Relaxed structures from a DFT study of O on As's site at the As core of the Lomer edge dislocation in GaAs (F-43m)

They can include metastable forms and reference structures, such as a clean host or a free molecule. Learned potentials proposed many of the starting structures, and made any amorphous part.

The defect in the dipole's cell (As279Ga280O, net moment 0.6 μB), relaxed in r2SCAN:
560
Lattice="19.9079 -20.1493 -2.0116 19.9108 20.1493 1.9971 0 0 16.0337" pbc="T T T"
Ga 19.986 -17.996 -0.013
As 22.074 -16.557 -0.011
As 18.125 -16.487 -0.016
Ga 24.446 -12.273 -0.012
Ga 20.455 -12.245 -0.012
Ga 16.556 -12.146 -0.012
Ga 12.636 -12 0.002
As 26.519 -10.868 -0.011
As 18.54 -10.756 -0.011
As 22.464 -10.807 -0.012
As 10.618 -10.692 -0.003
As 14.64 -10.691 -0.008
Ga 8.627 -6.688 -0.003
Ga 12.596 -6.688 -0.008
Ga 16.498 -6.575 -0.01
Ga 20.367 -6.483 -0.012
Ga 24.376 -6.466 -0.014
Ga 28.471 -6.344 -0.004
Ga 32.57 -6.328 0
As 10.614 -5.373 -0.005
As 6.723 -5.236 -0.004
As 14.503 -5.234 -0.007
As 18.351 -5.044 -0.01
As 22.31 -5.031 -0.012
As 26.344 -4.968 -0.011
As 34.67 -4.903 0.025
As 30.519 -4.798 0.016
Ga 9.393 -1.247 -0.005
Ga 11.826 -1.248 -0.003
Ga 5.556 -0.828 -0.003
Ga 15.668 -0.825 -0.007
Ga 1.551 -0.743 -0.001
Ga 19.682 -0.743 -0.007
Ga 23.723 -0.696 -0.004
Ga 37.332 -0.682 -0.011
Ga 27.828 -0.62 0.006
Ga 33.219 -0.603 -0.009
As 31.779 1.357 0.13
As 19.616 -19.392 1.996
Ga 18.321 -15.081 1.995
Ga 22.282 -15.133 1.994
As 20.354 -13.662 1.994
As 24.365 -13.727 1.993
As 16.5 -13.511 1.996
Ga 18.536 -9.367 1.995
Ga 22.462 -9.364 1.993
Ga 26.507 -9.376 1.994
Ga 30.525 -9.374 1.994
Ga 10.615 -9.348 1.999
Ga 14.63 -9.346 1.996
As 8.608 -8.029 2.002
As 12.625 -8.029 1.997
As 16.579 -7.941 1.996
As 20.471 -7.903 1.995
As 24.463 -7.922 1.993
As 28.512 -7.85 1.996
Ga 10.606 -4.041 1.999
Ga 6.837 -3.875 2.002
Ga 14.38 -3.874 1.996
Ga 18.15 -3.632 1.995
Ga 22.115 -3.601 1.991
Ga 26.201 -3.513 1.991
Ga 34.785 -3.408 2.037
Ga 30.477 -3.263 2.02
As 8.784 -2.523 1.998
As 12.434 -2.523 2.002
As 5.121 -2.219 2.002
As 16.1 -2.217 1.999
As 20.03 -2.148 1.998
As 24.028 -2.118 1.998
As 37.011 -2.099 1.995
As 28.152 -1.992 2.031
Ga 8.195 1.911 1.999
Ga 13.033 1.912 2
Ga 4.078 2.101 2
Ga 17.157 2.101 1.997
Ga 21.168 2.151 1.994
Ga 25.103 2.213 2.003
Ga 35.989 2.245 1.981
As 10.617 3.116 1.999
As 6.259 3.473 1.999
As 14.975 3.471 2.001
As 19.075 3.59 1.998
As 23.044 3.644 1.996
As 26.8 3.885 2.01
As 34.287 3.906 2.016
Ga 8.608 7.736 2
Ga 12.63 7.739 2.001
Ga 16.696 7.879 2.001
Ga 20.688 7.904 1.999
Ga 24.595 7.99 1.997
Ga 28.514 8.143 1.995
As 10.618 9.266 2.001
As 14.623 9.288 2.002
As 18.676 9.348 2.001
As 22.609 9.386 1.997
As 26.509 9.452 1.993
Ga 24.64 13.569 1.995
Ga 16.738 13.726 2.015
Ga 20.767 13.669 1.997
As 18.824 15.128 1.997
As 22.786 15.102 1.996
As 32.801 -1.839 2.084
As 30.542 4.134 2.095
Ga 28.78 2.531 2.167
Ga 32.319 2.555 2.306
Ga 19.986 -17.995 4.004
As 22.074 -16.556 4
As 18.124 -16.487 4.006
Ga 24.445 -12.273 3.998
Ga 20.455 -12.244 4.001
Ga 16.556 -12.146 4.004
Ga 12.636 -11.999 3.993
As 26.519 -10.868 3.998
As 18.539 -10.756 4.002
As 22.463 -10.806 3.999
As 10.618 -10.692 4.001
As 14.64 -10.69 4.001
Ga 8.626 -6.688 4.006
Ga 12.596 -6.687 4.001
Ga 16.498 -6.575 4.001
Ga 20.366 -6.481 4
Ga 24.374 -6.465 3.998
Ga 28.464 -6.344 3.997
Ga 32.565 -6.329 3.997
As 10.614 -5.373 4.005
As 6.723 -5.236 4.007
As 14.502 -5.234 4.003
As 18.35 -5.043 4.001
As 22.308 -5.028 4
As 26.339 -4.966 3.998
As 34.678 -4.926 3.996
As 30.511 -4.802 3.997
Ga 9.393 -1.25 4.004
Ga 11.823 -1.25 4.006
Ga 5.567 -0.829 4.006
Ga 15.653 -0.826 4.003
Ga 1.58 -0.744 4.008
Ga 19.645 -0.744 4.001
Ga 23.635 -0.704 4
Ga 37.417 -0.701 3.994
Ga 27.695 -0.494 3.998
Ga 33.297 -0.194 3.994
As 7.759 0.528 4.004
As 13.465 0.526 4.006
As 3.706 0.699 4.007
As 17.521 0.697 4.003
As 21.521 0.75 4.001
As 25.483 0.811 4
As 35.61 0.87 3.993
As 29.439 1.103 3.997
O 32.512 1.589 3.996
Ga 10.618 4.646 4.005
Ga 6.419 4.918 4.005
Ga 14.817 4.918 4.005
Ga 18.865 5.014 4.004
Ga 22.834 5.056 4.002
Ga 26.674 5.268 3.998
Ga 34.41 5.301 3.994
Ga 30.521 5.559 3.996
As 8.59 6.228 4.005
As 12.647 6.229 4.005
As 16.78 6.421 4.005
As 20.798 6.481 4.004
As 24.667 6.616 4.001
As 28.509 6.815 3.998
As 32.543 6.811 3.995
Ga 14.63 10.783 4.006
Ga 18.672 10.797 4.005
Ga 22.605 10.779 4.002
Ga 26.515 10.795 4
As 16.667 12.246 4.007
As 20.669 12.247 4.002
As 24.565 12.201 4.001
As 12.624 12.309 4.008
Ga 22.982 16.515 4
Ga 19.014 16.556 3.999
As 21.103 18.002 4.002
Ga 32.318 2.557 5.685
Ga 28.779 2.531 5.827
As 32.802 -1.839 5.905
As 30.541 4.135 5.898
As 19.572 -19.397 6.004
Ga 18.316 -15.086 6.011
Ga 22.277 -15.134 6.005
As 20.348 -13.664 6.006
As 24.361 -13.728 6.003
As 16.476 -13.538 5.997
Ga 10.616 -9.352 6.005
Ga 18.535 -9.367 6.007
Ga 22.461 -9.364 6.004
Ga 26.506 -9.376 6.002
Ga 30.525 -9.374 6
Ga 14.628 -9.348 6.005
As 8.609 -8.031 6.011
As 12.624 -8.03 6.006
As 16.577 -7.944 6.007
As 20.47 -7.903 6.006
As 24.462 -7.923 6.004
As 28.511 -7.85 5.999
Ga 10.606 -4.042 6.01
Ga 6.838 -3.876 6.013
Ga 14.38 -3.875 6.008
Ga 18.149 -3.633 6.007
Ga 22.114 -3.602 6.008
Ga 26.202 -3.512 6.004
Ga 34.786 -3.409 5.956
Ga 30.479 -3.262 5.973
As 8.784 -2.524 6.009
As 12.434 -2.524 6.012
As 5.121 -2.22 6.011
As 16.1 -2.217 6.007
As 20.03 -2.149 6.005
As 24.028 -2.118 6.001
As 37.011 -2.099 5.994
As 28.153 -1.991 5.965
Ga 8.194 1.911 6.009
Ga 13.033 1.912 6.011
Ga 4.077 2.102 6.012
Ga 17.158 2.102 6.009
Ga 21.168 2.152 6.008
Ga 25.103 2.213 5.997
Ga 35.988 2.245 6.005
As 10.617 3.116 6.01
As 6.259 3.474 6.009
As 14.975 3.47 6.011
As 19.075 3.59 6.01
As 23.045 3.644 6.008
As 26.8 3.885 5.987
As 34.287 3.907 5.974
Ga 8.607 7.736 6.009
Ga 12.629 7.738 6.009
Ga 16.696 7.878 6.009
Ga 20.688 7.904 6.008
Ga 24.595 7.99 6.004
Ga 28.514 8.142 6
As 10.618 9.265 6.009
As 14.623 9.287 6.009
As 18.677 9.347 6.009
As 22.609 9.386 6.007
As 26.51 9.451 6.007
Ga 24.64 13.57 6.006
Ga 16.747 13.716 6.008
Ga 20.768 13.671 6.007
As 18.825 15.129 6.006
As 22.787 15.102 6.006
As 31.779 1.358 7.862
Ga 30.565 5.458 7.916
Ga 19.963 -17.999 8.009
As 22.058 -16.56 8.007
As 18.085 -16.509 8.007
Ga 24.443 -12.274 8.007
Ga 16.543 -12.163 8.004
Ga 20.451 -12.247 8.011
Ga 12.624 -12.019 7.995
As 26.518 -10.869 8.006
As 18.528 -10.767 8.008
As 22.46 -10.808 8.008
As 10.617 -10.701 8.006
As 14.629 -10.705 8.003
Ga 8.628 -6.692 8.016
Ga 12.595 -6.691 8.012
Ga 16.496 -6.578 8.013
Ga 20.365 -6.483 8.012
Ga 24.376 -6.465 8.01
Ga 28.471 -6.343 7.998
Ga 32.57 -6.327 7.994
As 10.614 -5.375 8.015
As 6.724 -5.238 8.017
As 14.501 -5.236 8.013
As 18.349 -5.046 8.011
As 22.309 -5.031 8.011
As 26.343 -4.968 8.007
As 34.671 -4.904 7.968
As 30.519 -4.798 7.978
Ga 9.393 -1.246 8.013
Ga 11.826 -1.247 8.014
Ga 5.556 -0.827 8.015
Ga 15.668 -0.824 8.011
Ga 1.551 -0.742 8.015
Ga 19.683 -0.742 8.009
Ga 23.724 -0.696 8.003
Ga 37.333 -0.681 7.999
Ga 27.828 -0.62 7.99
Ga 33.218 -0.603 7.999
As 7.753 0.527 8.013
As 13.474 0.525 8.015
As 3.688 0.697 8.015
As 17.544 0.695 8.012
As 21.575 0.748 8.009
As 25.615 0.819 8
As 35.445 0.834 7.991
As 29.292 1.342 7.951
Ga 10.618 4.646 8.014
Ga 6.416 4.919 8.014
Ga 14.819 4.918 8.015
Ga 18.87 5.014 8.013
Ga 22.841 5.053 8.01
Ga 26.694 5.26 7.982
Ga 34.371 5.275 7.983
As 8.589 6.228 8.014
As 12.648 6.229 8.014
As 16.783 6.421 8.014
As 20.804 6.48 8.014
As 24.681 6.606 8.003
As 28.56 6.763 7.972
As 32.529 6.798 7.981
Ga 14.63 10.784 8.011
Ga 18.673 10.796 8.012
Ga 22.606 10.778 8.011
Ga 26.515 10.795 8.011
As 16.667 12.246 8.009
As 20.669 12.246 8.012
As 24.566 12.2 8.012
As 12.624 12.309 8.009
Ga 22.983 16.514 8.012
Ga 19.015 16.556 8.013
As 21.104 18.001 8.008
Ga 32.262 2.663 9.937
As 19.564 -19.4 10.013
Ga 18.301 -15.099 10.012
Ga 22.27 -15.136 10.011
As 20.337 -13.672 10.011
As 24.358 -13.73 10.01
As 16.473 -13.535 10.013
Ga 10.614 -9.364 10.016
Ga 14.62 -9.364 10.013
Ga 18.528 -9.375 10.013
Ga 22.46 -9.364 10.012
Ga 26.508 -9.375 10.008
Ga 30.527 -9.373 10.007
As 8.611 -8.039 10.019
As 12.621 -8.039 10.015
As 16.569 -7.953 10.014
As 20.465 -7.909 10.014
As 24.463 -7.923 10.012
As 28.515 -7.849 10.004
Ga 10.607 -4.04 10.017
Ga 6.838 -3.874 10.02
Ga 14.383 -3.871 10.014
Ga 18.157 -3.63 10.013
Ga 22.129 -3.595 10.011
Ga 26.22 -3.511 10.009
Ga 34.821 -3.494 10.003
Ga 30.514 -3.341 10.005
As 8.786 -2.522 10.016
As 12.436 -2.522 10.02
As 5.12 -2.22 10.019
As 16.106 -2.217 10.015
As 20.042 -2.148 10.013
As 24.052 -2.114 10.01
As 36.995 -2.104 10.003
As 28.217 -2.013 10.007
As 32.82 -2.003 10.005
Ga 8.189 1.911 10.018
Ga 13.039 1.911 10.018
Ga 4.065 2.101 10.019
Ga 17.169 2.1 10.016
Ga 21.186 2.147 10.013
Ga 25.129 2.197 10.006
Ga 35.936 2.203 10
Ga 28.81 2.647 9.978
As 10.617 3.115 10.018
As 6.251 3.472 10.017
As 14.983 3.469 10.019
As 19.089 3.587 10.017
As 23.066 3.636 10.014
As 26.785 3.909 10.003
As 34.284 3.92 9.998
As 30.532 4.258 9.987
Ga 8.607 7.737 10.018
Ga 12.631 7.739 10.017
Ga 16.698 7.879 10.017
Ga 20.692 7.903 10.017
Ga 24.603 7.982 10.007
Ga 28.534 8.106 9.984
As 10.618 9.266 10.016
As 14.624 9.288 10.015
As 18.68 9.347 10.016
As 22.617 9.381 10.014
As 26.529 9.428 10.002
Ga 24.643 13.565 10.019
Ga 16.739 13.726 10
Ga 20.769 13.669 10.017
As 18.826 15.127 10.016
As 22.789 15.099 10.017
Ga 19.963 -17.999 12.016
As 22.058 -16.561 12.015
As 18.085 -16.509 12.016
Ga 24.445 -12.273 12.013
Ga 16.542 -12.164 12.022
Ga 20.451 -12.248 12.012
Ga 12.624 -12.02 12.034
As 26.52 -10.866 12.014
As 18.527 -10.769 12.018
As 22.46 -10.81 12.013
As 10.617 -10.701 12.027
As 14.628 -10.706 12.023
Ga 8.628 -6.691 12.021
Ga 12.596 -6.691 12.016
Ga 16.498 -6.577 12.014
Ga 20.37 -6.48 12.014
Ga 24.381 -6.461 12.014
Ga 28.471 -6.358 12.014
Ga 32.578 -6.351 12.013
As 10.614 -5.375 12.02
As 6.725 -5.238 12.022
As 14.502 -5.236 12.018
As 18.352 -5.044 12.015
As 22.314 -5.027 12.015
As 26.353 -4.964 12.014
As 34.69 -4.949 12.013
As 30.523 -4.832 12.014
Ga 9.393 -1.245 12.021
Ga 11.827 -1.246 12.023
Ga 5.554 -0.827 12.023
Ga 15.672 -0.824 12.019
Ga 1.546 -0.742 12.024
Ga 19.689 -0.742 12.018
Ga 23.729 -0.699 12.016
Ga 37.326 -0.691 12.011
Ga 27.827 -0.618 12.015
Ga 33.225 -0.606 12.012
As 7.751 0.527 12.021
As 13.477 0.525 12.023
As 3.684 0.696 12.023
As 17.549 0.695 12.02
As 21.582 0.747 12.018
As 25.621 0.817 12.017
As 35.437 0.825 12.01
As 29.298 1.342 12.014
As 31.781 1.362 12.014
Ga 10.619 4.647 12.022
Ga 6.414 4.918 12.022
Ga 14.821 4.918 12.022
Ga 18.873 5.012 12.021
Ga 22.845 5.049 12.019
Ga 26.69 5.272 12.015
Ga 34.369 5.281 12.011
Ga 30.538 5.537 12.013
As 8.588 6.228 12.022
As 12.649 6.23 12.022
As 16.785 6.421 12.022
As 20.807 6.479 12.022
As 24.677 6.611 12.017
As 28.53 6.804 12.015
As 32.536 6.815 12.012
Ga 14.633 10.785 12.017
Ga 18.672 10.801 12.015
Ga 22.612 10.773 12.019
Ga 26.531 10.768 12.017
As 20.674 12.244 12.02
As 24.58 12.183 12.018
As 12.627 12.311 12.012
As 16.666 12.254 12.009
Ga 22.98 16.517 12.018
Ga 19.01 16.562 12.018
As 21.099 18.002 12.016
As 19.572 -19.398 14.021
Ga 18.316 -15.086 14.013
Ga 22.277 -15.135 14.017
As 20.348 -13.665 14.016
As 24.362 -13.728 14.017
As 16.476 -13.538 14.03
Ga 10.616 -9.352 14.027
Ga 18.535 -9.368 14.016
Ga 22.461 -9.365 14.016
Ga 26.509 -9.375 14.02
Ga 30.527 -9.373 14.021
Ga 14.628 -9.349 14.02
As 8.609 -8.032 14.027
As 12.624 -8.03 14.022
As 16.577 -7.944 14.019
As 20.471 -7.904 14.017
As 24.464 -7.924 14.016
As 28.515 -7.849 14.024
Ga 10.607 -4.041 14.024
Ga 6.838 -3.875 14.026
Ga 14.383 -3.873 14.021
Ga 18.157 -3.631 14.02
Ga 22.129 -3.596 14.02
Ga 26.22 -3.511 14.02
Ga 34.821 -3.494 14.023
Ga 30.514 -3.341 14.022
As 8.786 -2.523 14.023
As 12.436 -2.523 14.027
As 5.119 -2.22 14.026
As 16.106 -2.218 14.023
As 20.042 -2.149 14.022
As 24.051 -2.115 14.022
As 36.996 -2.105 14.019
As 28.216 -2.013 14.023
As 32.82 -2.003 14.019
Ga 8.189 1.911 14.025
Ga 13.039 1.911 14.026
Ga 4.065 2.1 14.027
Ga 17.169 2.1 14.024
Ga 21.186 2.147 14.023
Ga 25.129 2.197 14.028
Ga 35.936 2.203 14.02
Ga 28.81 2.647 14.049
As 10.617 3.115 14.025
As 6.251 3.472 14.025
As 14.983 3.47 14.027
As 19.088 3.587 14.025
As 23.066 3.636 14.024
As 26.785 3.909 14.027
As 34.285 3.92 14.026
As 30.531 4.258 14.039
Ga 8.608 7.738 14.025
Ga 12.631 7.741 14.025
Ga 16.697 7.882 14.025
Ga 20.688 7.907 14.023
Ga 24.602 7.982 14.027
Ga 28.534 8.106 14.045
As 10.62 9.27 14.025
As 14.624 9.293 14.025
As 18.675 9.355 14.024
As 22.616 9.38 14.024
As 26.529 9.427 14.032
Ga 24.644 13.565 14.017
Ga 16.755 13.702 14.024
Ga 20.769 13.672 14.022
As 18.825 15.129 14.022
As 22.79 15.099 14.019
Ga 32.262 2.664 14.09
As 7.753 0.527 16.029
As 13.474 0.525 16.031
As 3.688 0.696 16.031
As 17.544 0.695 16.028
As 21.574 0.747 16.027
As 25.614 0.818 16.034
As 35.445 0.834 16.029
Ga 10.619 4.647 16.028
Ga 6.417 4.919 16.029
Ga 14.819 4.919 16.029
Ga 18.869 5.015 16.027
Ga 22.839 5.055 16.027
Ga 26.694 5.26 16.048
Ga 34.371 5.274 16.04
As 8.59 6.229 16.029
As 12.648 6.231 16.029
As 16.782 6.423 16.029
As 20.802 6.482 16.026
As 24.681 6.606 16.032
As 32.529 6.797 16.042
Ga 14.632 10.785 16.033
Ga 18.669 10.801 16.034
Ga 22.606 10.778 16.026
Ga 26.515 10.795 16.023
As 20.669 12.247 16.026
As 24.565 12.2 16.023
As 12.627 12.311 16.038
As 16.664 12.254 16.039
Ga 22.981 16.514 16.024
Ga 19.01 16.561 16.027
As 21.1 18 16.025
As 29.292 1.341 16.077
Ga 30.564 5.458 16.111
As 28.56 6.763 16.058
